Q: What does r2SCAN give for monoclinic Ge3Si (P21/m)?
A: The formation energy is 0.0 eV/atom.

Q: What does TPSS give for monoclinic HfO8Sn2Zr (P2) (remark: doubtful: it includes the strain energy of another functional's geometry)?
A: The formation energy is -2.6 eV/atom.